| compound | space group | case | theory | remark | vacuum work function [eV] | experiment |
|---|---|---|---|---|---|---|
| cubic MnZn (110) | Pm-3m | 6.2 Å film | DFT (PBEsol) | - | 4.8 | - |
| rhombohedral HfNiSi$_{4}$ (11-20) | R-3m | 3.7 Å film | optB88-vdW | - | 4.2 | - |
| C40 NbSi$_{2}$ (0001) | P6$_{2}$22 | 6.6 Å film | DFT (PBEsol) | - | 4.1 | NbSi2 (P6222): work function = 4.2 eV |
| S$_{4}$SnZr | - | Ga at the Sn position in a sheet, 16.7% Ga | DFT (PBEsol) | - | 6.7 | - |
| Ti | - | (11-20) surface slab, about 7 Å thick, with Al for the outermost Ti | optB86b-vdW | - | 4.3 | - |
| orthorhombic B$_{2}$FeNi (100) | Pmn2$_{1}$ | 9.2 Å film | WC | doubtful | 5.2 | - |
| monoclinic NbS$_{6}$SnV | Cm | isolated sheet, 1 layer | PBE+D3(BJ) | - | 5.8 | - |
| NbO2 | P63/mmc | sheet, 1 layer | PBE+D3(BJ) | - | 7.0 | - |